Ag4ZnCdO8 (silver zinc cadmium oxide) (space group No. 216) / SevenNet-l3i5 (machine-learned potential) / energy of formation: -0.17 eV/atom
Ag2HgSnS2Se2 (space group C2) / LDA (remark: doubtful: it includes the strain energy of another functional's geometry) / energy of formation: -0.22 eV/atom